Q: What does HISS give for a Si dangling bond (backed by three N) after S addition, near the SiO2/Si3N4 interface (distance from interface 1 into the amorphous Si3N4: 6.8 Å) (remark: one site in one model; the glass itself may hold the carrier; a lower structure may be missing; the passivant also bonds to other atoms; the passivant doesn't stay bonded at the defect; the defect moves or rebonds away from this site; its rebonding leaves an atom further out short of a bond; the same calculation in HSE06 missed its lab check)?
A: The transition level above valence band of amorphous Si3N4 (+3/+1) is 0.76 eV.